HfNbSn (I4mm) by DFT (LDA) → density of states within about 0.2 eV of the Fermi level 0.862 states/eV per atom, mean Fermi velocity 2.656 10⁵ m/s